Calculations on an O atom (neighbours Ga at 1.83 Å (which has 5 O), Ga at 1.92 Å (5 O), Ga at 1.93 Å (5 O); 2.35 Å from the defect) at interstitial H (charge -1; as H on metal; nearest metals Ga at 1.6 Å, Ga at 2.0 Å, Ga at 2.7 Å, Ga at 2.9 Å and Ga at 2.9 Å) in amorphous Ga2O3 (a-Ga2O3) with r²SCAN ΔSCF (remark: not checked against measurements; a learned potential made the glass; usually not the lowest form at this charge; without the cell's charged background, about 0.2 eV higher per unit of positive charge) yield a core-electron binding energy shift ΔCEBE of O 1s from the O mean in the defect-free film of -0.72 eV.